Calculated properties

r²SCAN+rVV10 with HSE06 band edges predicts that an Au interstitial defect in MgZnSe2 [P-4m2, no. 115] (ordered alloy) (remark: a lower state may be missing; such peaks were too low in GaN) has a PL band maximum ħω_max for radiative capture of a VBM hole in charge state -1 of 1.81 eV.
HSE06 hybrid DFT predicts that Mg on Al's site in theta-Al2O3 [C2/m] (charge +1, spin 1, on the Al site with 6 O at a mean 1.93 Å, about Cs symmetry, nucleus: O with 3 Al at 1.77 to 1.87 Å, 2.62 Å from the atom with the most spin, mean of 2 alike) has a spin-up minus spin-down p occupation in the atom's PAW sphere of 0.053 electrons.
ωB97M-V/SMD//B3LYP-D4 gives H2O2/HCl oxidation of the Ge-H bond in the germanium cluster model GeH2(GeH3)-H, in water (concerted oxidation pathway, 3 extra explicit waters, 1 mol L⁻¹ pre-associated etchant) (remark: this method missed its lab check) an electronic energy ΔE of the prereaction complex referenced to the free reactants of -21.4 kJ/mol and a ΔEel(separated reactants → product complex) of -409.5 kJ/mol.
PBEsol on HSE06 geometries gives Li on Al's site next to S on N's site in wurtzite AlN [P63mc] (charge +1, spin 1, about Cs symmetry, nucleus: S with 3 Al at 2.22 to 2.25 Å and 1 Li at 2.27 Å, part of the defect, 3.03 Å from the atom with the most spin) (remark: the isotropic part lacks core polarization) an isotropic ³³S hyperfine constant of 29.2 MHz and a ³³S axial hyperfine coupling constant b (where A∥ = a + 2b) of 6.38 MHz.
rev-vdW-DF2 predicts that the reaction SiH2I2* → SiHI2* + H* on Ni-terminated δ-Ni2Si(100) (axes b < a < c) precovered with 5.7 I per nm² (surface cell area 1.05 nm²) (remark: this method missed its lab check on clean surfaces' barriers; an adsorbed state may be short-lived) has an activation energy from the adsorbed reactant of 0.22 eV.
optB88-vdW//rev-vdW-DF2 gives the reaction Hf(N(CH3)2)3(Cp)* → Hf(CH3NCH2)(N(CH3)2)2(Cp)* + H* on Hf/N-terminated HfN(100) (remark: this method puts whole depositions too far uphill) a ΔrE for separately adsorbed species of -0.94 eV.
r2SCAN meta-GGA predicts that an O atom (bonded to 2 In and 1 Ga; 1.91 Å from the defect) at interstitial H (charge -1; as a hydroxyl; nearest metals In at 2.4 Å, In at 2.7 Å, In at 2.8 Å, Ga at 2.9 Å and In at 3.4 Å) in amorphous oxide with a metal composition of In:Ga:Zn = 10:1:1 (remark: not checked against measurements; a learned potential made the glass; the structure isn't a minimum in HSE06; it may ionize in a larger cell; metals trap two of the electrons, and in HSE06 such forms are almost never as stable as charge +1; includes a lasting rearrangement of the glass; without the cell's charged background, about 0.2 eV higher per unit of positive charge; with the core hole its sign may differ) has an O 1s binding energy shift in the initial-state approximation, relative to the O mean in the pristine film of 0.10 eV and a defect-induced initial-state shift in the O 1s binding energy of the same atom of 0.20 eV.
DD-RSH-CAM predicts that a Nb substitutional on Mg in Mg3CdTe4 [P-43m, no. 215] (ordered alloy) (remark: spin-orbit coupling matters here, and is left out; less sure for a partly filled d or f shell; a charge may not be stable) has a (0/-1) acceptor level above the valence band of 3.23 eV, a (0/-1) acceptor level below the conduction band of 0.12 eV, a (-1/-2) double acceptor level above the valence band of 3.33 eV and a (-1/-2) double acceptor level below the conduction band of 0.02 eV.
DD-r²SCAN gives the Bi–vacancy pair (E center) (V_{Si}–Bi_{Si}) in Si (minimum-energy configuration at every charge state) (remark: the spin is unsure) a relaxation volume ΔV_rel of the 0 charge state of 2.6 Å3, a min. slope of formation energy vs. (001) biaxial tensile strain across orientational variants of the defect, charge 0 of -41 meV/%, a largest (most positive or least negative) strain derivative of the formation energy among defect orientations, (001) biaxial tension, q = 0 of -10 meV/%, a lowest slope of formation energy vs. tensile strain among defect orientations, uniaxial stress along [110], charge 0 of -37 meV/% and a highest slope of formation energy vs. tensile strain among defect orientations, uniaxial stress along [110], charge 0 of 8 meV/%.
PBEsol + a Boltzmann size-effect model gives LuAlSi [Cmcm] (averaged over orientations, single crystal with fully diffuse surfaces) (remark: not checked against measurements; its bulk resistivity comes from a calculation that missed its lab check) a ρ_film (5 nm, 295 K) of 37.9 μΩ cm, a ρ_film (10 nm, 295 K) of 28.0 μΩ cm, a ρ_film (20 nm, 295 K) of 22.6 μΩ cm and a ρ_film (50 nm, 295 K) of 19.3 μΩ cm.
CCSD(T)//ωB97X-D3(BJ) gives dissociative ionization of gaseous Ru(C3H5)I(CO) by electron impact, giving the RuI(CO)⁺ cation, a neutral C3H5 radical and 2 outgoing electrons (remark: not checked against measurements; some of this molecule's thresholds have a large triples correction) a thermochemical threshold at 0 K of 11.63 eV.
r2SCAN meta-GGA predicts that interstitial H near the interface of SiO2 on Si(001) (model 2) (1.2 Å into the Si from interface 1, bonded to 2 Si at charge +1, bonded to 1 O at charge -1) (remark: one site in one model; the H stays a proton, with its electrons on the stack's own atoms; the same calculation in HSE06 missed its lab check) has a thermodynamic charge-state transition energy (0/-1) from the top of the silicon valence band of 0.63 eV.
CCSD(T)//ωB97X-D3(BJ) gives the gas-phase dissociation ZnMe2(OMe2) → ZnMe2 + Me2O (remark: not checked against measurements) a bond strength (BDE, 0 K) of 0.33 eV.
HSE06 hybrid DFT predicts that C on Si's site next to O on C's site in 3C-SiC [F-43m] (3C polytype, charge +1, spin 1/2, about C3v symmetry, nucleus: Si with 4 C at 1.87 to 1.92 Å, 2.67 Å from the atom with the most spin, mean of 3 alike) has a spin-up minus spin-down electron count in the atom's Voronoi cell of 0.032 electrons, a s contribution to the site's PAW-sphere spin magnetisation of 0.005 electrons, a spin-up minus spin-down p occupation in the atom's PAW sphere of 0.008 electrons and a d-projected spin magnetization within the atom's PAW sphere of 0.006 electrons.
r²SCAN+rVV10//rev-vdW-DF2 gives aluminum-assisted abstraction MoOCl4* + Al* → MoOCl3* + AlCl* on Mo(110) precovered with 14.3 Al per nm² (surface cell area 1.12 nm²) (remark: the same calculation in rev-vdW-DF2 missed its lab check on clean surfaces' barriers; only an estimate, as no saddle converged; the clean surface's value is doubtful) an ETS(covered) − ETS(clean), both relative to the gas phase of 3.04 eV.
r2SCAN meta-GGA gives the Σ5 (210)[001] symmetric tilt GB in CsCl-type RuAl with Ni on Ru sites (0.84 at/nm² of solute) (remark: not checked against measurements; the solute's site lies off the boundary plane) a most-stable-site segregation energy, bulk RuAl same-site reference, negative when bound of 0.12 eV.
r2SCAN meta-GGA gives an In atom (bonded to 6 O; 3.44 Å from the defect) at an O vacancy with one H 3.0 Å away (charge +1; as H on metal; the missing O was bonded to 2 In and 2 Ga; the metals nearest to the vacant site are In at 2.2 Å, Ga at 2.4 Å, Ga at 2.4 Å, In at 2.8 Å and Ga at 3.4 Å) in amorphous In-Ga oxide (In:Ga = 1:1) (remark: not checked against measurements; a learned potential made the glass; without the cell's charged background, about 0.2 eV higher per unit of positive charge; with the core hole its sign may differ) an In 1s binding energy shift in the initial-state approximation, relative to the In mean in the pristine film of 0.20 eV and a defect-induced initial-state shift in the In 1s binding energy of the same atom of -0.06 eV.
HSE06-D3(BJ)//r²SCAN+rVV10 predicts that the reaction Hf(HCOO)* + F* + HCOOH(g) → Hf(HCOO)2* + HF(g) at a top Hf atom (originally bonded to 6 F; already out on the surface, 6.3 Å from its lattice site) on fluorinated monoclinic HfO2(-111), with 18.3 F per nm² (in a rebuilt form of the surface, 1.31 nm² cell) (remark: not checked against measurements; includes a rearrangement of the surface; the surface has many rebuilt forms, and lower ones may exist; the surface is metastable, as it has a lower form) has an energy of reaction for ligand uptake of -0.42 eV.
PBEsol on HSE06 geometries predicts that an Os substitutional on Ti in rutile TiO2 [P4_2/mnm, no. 136] (charge +2, spin 1, about C2h symmetry, nucleus: Ti with 6 O at 1.84 to 2.09 Å, 3.05 Å from the atom with the most spin, mean of 2 alike) (remark: hardly checked against measurements for such a metal) has an isotropic part of the ⁴⁷Ti hyperfine tensor of -6.19 MHz and an A_dip(⁴⁷Ti) (A∥ = A_iso + 2A_dip) of -0.75 MHz.
HISS predicts that Si on Hf's site near the interface of HfO2/SiO2 on Si(001) (4.5 Å into amorphous HfO2 from interface 3 (the second SiO2/HfO2 interface), site bonded to 7 O) (remark: one site in one model; shallow levels aren't counted; includes a wider rearrangement of the stack) has a defect charge stable across the Si bandgap of 0.00 e.
r²SCAN + T-matrix gives Hf on Ga's site in beta-Ga2O3 [C2/m] (octahedral Ga site, charge +1) (remark: not checked against measurements; the defect's scattering is probably a little low; a charged defect's resonance can depend on the cell's size) a lowest resonance frequency in phonon scattering from the phase shifts, including broad resonances of 2.4 THz.
HSE06 hybrid DFT predicts that a Cr substitutional on Sn in cassiterite (SnO2) (charge +2, spin 1, about C2v symmetry, nucleus: Sn with 6 O at 2.02 to 2.21 Å, 4.08 Å from the atom with the most spin, mean of 2 alike) has a spin-up minus spin-down electron count in the atom's Voronoi cell of -0.006 electrons, a s contribution to the site's PAW-sphere spin magnetisation of -0.003 electrons, a spin-up minus spin-down p occupation in the atom's PAW sphere of -0.006 electrons, a d-projected spin magnetization within the atom's PAW sphere of -0.003 electrons and a f-orbital spin population in the atom's PAW sphere of 0.001 electrons.
r2SCAN meta-GGA gives a free-standing 3.04 nm thick (111) film of ZrN [Fm-3m, no. 225] (23 atomic planes, both outermost planes Zr, [10-1] transport at 300 K, from projections onto atom-centered spheres) (remark: magnetic here, unlike the bulk, perhaps spuriously; functionals differ widely on its moments) a layer-resolved ballistic conductance fraction (layer 1 from the top, Zr plane) of 8.8 %, a layer-resolved ballistic conductance fraction (layer 2 from the top, N plane) of 1.0 %, a layer-resolved ballistic conductance fraction (layer 3 from the top, Zr plane) of 3.9 %, a layer-resolved ballistic conductance fraction (layer 4 from the top, N plane) of 1.3 %, a layer-resolved ballistic conductance fraction (layer 5 from the top, Zr plane) of 7.7 % and a layer-resolved ballistic conductance fraction (layer 6 from the top, N plane) of 1.6 %.
PBEsol ΔSCF on r²SCAN+rVV10 geometries gives a surface Ga atom (bonded to 3 N, and to N of the adsorbate; level with the adsorbate-free surface's top heavy atom) beside reacted SiH3(NiPr2) (split into C6H16NSi (on Ga and N) and H (on Ga)) on bare GaN(10-10) (coverage 1.01 per nm²) (remark: its lab check passed, but had no case like this; its calibration, in a metal, may not carry over; other products may be lower) a Ga 2p3/2 binding energy (referenced to the vacuum level of the adsorbate-free surface, calibrated to one measured line) of 1121.88 eV.
r²SCAN+rVV10 gives Y/NiSi(010) (single adatom, clean surface, Pnma setting with b shortest) (remark: the thin slab distorts; the surface is metastable, as it has a lower form) a shortest interatomic distance to Si at the top of the lowest hopping barrier of 2.61 Å, a zTS − z_top(clean) for the lowest-barrier hop of 1.75 Å, a net Bader charge at the saddle point of the lowest-energy hopping path of 1.48 e and an unsigned Hirshfeld spin moment of the adatom in the transition state for the easiest hop of 0.00 μB.
rev-vdW-DF2 gives an ordered monolayer of the phosphonic acid C10H6F17O3P (R-PO(OH)2 → RPO3H* + H*, R = 1H,1H,2H,2H-perfluorodecyl, H* on a surface anion) on pristine m-ZrO2(001) (2.48 molecules/nm², 2 per cell) (remark: this kind of calculation missed its lab check; such tilts were far too large; protons moved, so the layer isn't quite the equation's product; includes a rearrangement of the surface) an average inclination of the tails to the substrate normal of 51 degrees.
r²SCAN ΔSCF gives a Zn atom (with a share of the trapped electrons; neighbours O at 1.97, 1.99 and 2.21 Å; nearest metal Ga at 2.34 Å; 2.04 Å from the defect) at an O vacancy (charge 0; the missing O was bonded to 1 In, 1 Ga and 2 Zn; nearest metals Ga at 1.7 Å, Zn at 2.0 Å, In at 2.4 Å, Zn at 2.5 Å and Ga at 3.2 Å) in amorphous In-Ga-Zn oxide (In:Ga:Zn = 3:2:1) (remark: not checked against measurements; a learned potential made the glass) a Zn 2p core-level shift (CLS) from the mean Zn binding energy in the pristine film of -0.02 eV.
rev-vdW-DF2 gives the transition state for diffusion of S into the Al/Rh-terminated RhAl(110) surface (1.3 S atoms/nm², between its most stable site on the surface and that 2.15 to 4.3 Å deep) (remark: the saddle leads to a state with a displaced host atom) a wavenumber ν̃ of the lower of two localised S modes across the path in a static lattice of 294 cm-1 and a ν⊥(S) (higher of two modes perpendicular to the path, fixed host) of 406 cm-1.
BEEF-vdW on rev-vdW-DF2 geometries gives an ordered monolayer of the carboxylic acid C5H10O2 (R-COOH → RCOO* + ½ H2, R = butyl) on Cu(110) (clean surface) (3.72 molecules/nm², 1 per cell) (remark: not checked against measurements; a thicker slab binds a little more weakly) an energy change per molecule on reaction of the gas with the uncoated surface (negative if energy is released) of -1.18 eV.
rev-vdW-DF2 gives the band of the symmetric Mo-Cl stretch of Cl bonded to Mo (one mode per cell) at the reacting site after the step O-H* + O-MoOCl3* → (O)2MoOCl2* + HCl (earlier: MoOCl4 binds at O-H and loses Cl as HCl) on a-SiO2 with 4.1 surface OH sites per nm² (cell area 1.5 nm²) (remark: not checked against measurements; one small patch, and a learned potential made the glass; the product may have lower forms; less sure, as it couples to atoms that were held) an out-of-plane IR intensity per cell of 0.2 km/mol.
binary-encounter-Bethe (BEB) theory on G0W0 levels//ωB97X-D3(BJ) gives gaseous GaCl(NEt2) (name: chloro(diethylamido)gallium) (remark: not checked against measurements) a total electron-impact ionization cross section at 10 eV of 0.389 Å², a total electron-impact ionization cross section at 12 eV of 1.06 Å², a total electron-impact ionization cross section at 15 eV of 3.35 Å², a total electron-impact ionization cross section at 20 eV of 8.04 Å², a total electron-impact ionization cross section at 30 eV of 14.6 Å² and a total electron-impact ionization cross section at 50 eV of 19.8 Å².
rev-vdW-DF2 predicts that the SiCl-elimination step cyclo[CH(SiCl)CHCHCHCH]* → (Cp)* + SiCl* on a Sc/Si-terminated ScSi(010) slab (cell axes ordered c < a < b) (remark: not checked against measurements; a bond is so stretched that an adsorbate may be little more than its pieces) has a ΔrE for separately adsorbed species of -2.11 eV.